Calculated properties

RPBE on rescaled r2SCAN geometries run on Al3Ni2 (space group P-3m1, no. 164), unsupported 1.11-nm-thick nanosheet with (10-10) faces, made, 10 atomic layers, both faces Al-terminated, 300 K, current along [0001] (remark: not checked against measurements) finished: ballistic Landauer conductance per width = 5.02 G₀/nm, area-normalized ballistic conductance = 0.345 ×10¹⁵ S/m², (G_bal/A)/(G_bal/A)_bulk = 0.768, electrical conductivity normalized to the bulk value for the same constant relaxation time = 0.631
DFT (r2SCAN) run on MoSi2 (space group I4/mmm), free-standing 0.59 nm thick (101) film, 6 atomic layers, both faces Si-terminated and cut 0.99 Å above the next Mo layer, with 7.4 N atoms/nm² adsorbed in an ordered layer on the top face, 300 K, current along [010] (remark: not checked against measurements; partly reconstructed from the ideal cut; magnetic here, unlike the bulk, perhaps spuriously; functionals differ widely on its moments) finished: ballistic Landauer conductance per width = 4.22 G₀/nm, area-normalized ballistic conductance = 0.551 ×10¹⁵ S/m², (G_bal/A)/(G_bal/A)_bulk = 5.09, electrical conductivity normalized to the bulk value for the same constant relaxation time = 3.31, percentage of ballistic conductance carried by majority-spin electrons = 45 %, fraction of the adsorbate-free film's ballistic conductance along the same lattice direction = 0.847
PBEsol on rescaled r2SCAN geometries run on tungsten (space group Im-3m, no. 229), unsupported 1.12-nm-thick nanosheet with (110) faces, made, 5 atomic layers, with 7 O atoms/nm² adsorbed in an ordered layer on the top face, 300 K, current along [001] (remark: not checked against measurements) finished: ballistic electrical conductance per unit width with a rigid -0.2 eV shift of the Fermi level = 11.7 G₀/nm, ballistic electrical conductance per unit width with a rigid -0.1 eV shift of the Fermi level = 11.3 G₀/nm, ballistic electrical conductance per unit width with a rigid +0.1 eV shift of the Fermi level = 12.4 G₀/nm, ballistic electrical conductance per unit width with a rigid +0.2 eV shift of the Fermi level = 11.9 G₀/nm
PBEsol on rescaled r2SCAN geometries run on TaAs (space group I41md), free-standing 0.59 nm thick (001) film, 4 atomic layers, unlike faces with the top one Ta-terminated, with 8.4 N atoms/nm² adsorbed in an ordered layer on the top face, 300 K, current along the less conductive in-plane <100> axis (remark: not checked against measurements) finished: ballistic electrical conductance per unit width with a rigid -0.2 eV shift of the Fermi level = 4.69 G₀/nm, ballistic electrical conductance per unit width with a rigid -0.1 eV shift of the Fermi level = 5.89 G₀/nm, ballistic electrical conductance per unit width with a rigid +0.1 eV shift of the Fermi level = 3.69 G₀/nm, ballistic electrical conductance per unit width with a rigid +0.2 eV shift of the Fermi level = 2.91 G₀/nm
PBEsol + non-self-consistent spin-orbit coupling on rescaled r2SCAN geometries run on Al3Pd2 (space group P-3m1, no. 164), unsupported 0.63-nm-thick nanosheet with (11-20) faces, made, 3 atomic layers, 300 K, current along [1-100] (remark: not checked against measurements) finished: ballistic electrical conductance per unit width with a rigid -0.2 eV shift of the Fermi level = 5.62 G₀/nm, ballistic electrical conductance per unit width with a rigid -0.1 eV shift of the Fermi level = 5.52 G₀/nm, ballistic electrical conductance per unit width with a rigid +0.1 eV shift of the Fermi level = 5.04 G₀/nm, ballistic electrical conductance per unit width with a rigid +0.2 eV shift of the Fermi level = 4.60 G₀/nm
RPBE on rescaled r2SCAN geometries run on ruthenium metal (space group P6_3/mmc, no. 194), unsupported 0.68-nm-thick nanosheet with (11-20) faces, made, 5 atomic layers, with 5 H atoms/nm² adsorbed in an ordered layer on the top face, 300 K, current along [0001] (remark: not checked against measurements; functionals differ widely on its moments) finished: ballistic Landauer conductance per width = 8.07 G₀/nm, area-normalized ballistic conductance = 0.914 ×10¹⁵ S/m², (G_bal/A)/(G_bal/A)_bulk = 0.554, electrical conductivity normalized to the bulk value for the same constant relaxation time = 0.235, percentage of ballistic conductance carried by majority-spin electrons = 49 %, fraction of the adsorbate-free film's ballistic conductance along the same lattice direction = 0.680
RPBE on rescaled r2SCAN geometries run on ruthenium monosilicide (space group Pm-3m, no. 221), unsupported 1.86-nm-thick nanosheet with (110) faces, made, 9 atomic layers, 300 K, current along [001] (remark: not checked against measurements) finished: ballistic Landauer conductance per width = 16.2 G₀/nm, area-normalized ballistic conductance = 0.669 ×10¹⁵ S/m², (G_bal/A)/(G_bal/A)_bulk = 1.51, electrical conductivity normalized to the bulk value for the same constant relaxation time = 1.06
PBEsol on rescaled r2SCAN geometries run on tantalum disilicide (space group P6_222, no. 180), unsupported 0.87-nm-thick nanosheet with (0001) faces, made, 4 atomic layers, 300 K, current along [11-20] (remark: not checked against measurements) finished: ballistic Landauer conductance per width = 6.45 G₀/nm, area-normalized ballistic conductance = 0.573 ×10¹⁵ S/m², (G_bal/A)/(G_bal/A)_bulk = 1.53, electrical conductivity normalized to the bulk value for the same constant relaxation time = 1.30